Simulation summary

According to r2SCAN, amorphous Si0.65Y0.27Al0.08O1.327N0.332 (remark: a learned potential made the glass) has a dielectric constant κ (static) of 9.35.
According to r2SCAN, amorphous 76.5SiO2–23.5Al2O3 (mol%) (remark: a learned potential made the glass) has a dielectric constant κ (static) of 4.98.
At the r2SCAN level, amorphous Si62Al30Y8 oxynitride with 45% N (remark: a learned potential made the glass) shows a dielectric constant κ (static) of 8.38.
According to r2SCAN, amorphous Zn50Ge25W20Al5 oxide (remark: a learned potential made the glass) has a dielectric constant κ (static) of 10.1.
According to r2SCAN, amorphous 82.4ZnO–11.8Ga2O3–5.9In2O3 (mol%) (remark: a learned potential made the glass) has a dielectric constant κ (static) of 12.7.
According to r2SCAN, amorphous Ge90Ba10 oxide (remark: a learned potential made the glass) has a dielectric constant κ (static) of 7.04.
At the r2SCAN level, amorphous As20Sb20Se60 (remark: a learned potential made the glass) shows a dielectric constant κ (static) of 17.1.
At the r2SCAN level, amorphous As5Se90S5 (remark: a learned potential made the glass) shows a dielectric constant κ (static) of 8.46.
At the r2SCAN level, amorphous 74SiO2–10.5La2O3–15.5TiO2 (mol%) (remark: a learned potential made the glass) shows a dielectric constant κ (static) of 8.43.
According to r2SCAN, amorphous Ge26S50Te24 (remark: a learned potential made the glass) has a dielectric constant κ (static) of 9.50.
At the r2SCAN level, amorphous Al0.61Si0.22Y0.17O0.644N0.644 (remark: a learned potential made the glass) shows a dielectric constant κ (static) of 11.0.
According to r2SCAN, amorphous Sb40Se46S14 (remark: a learned potential made the glass) has a dielectric constant κ (static) of 27.0.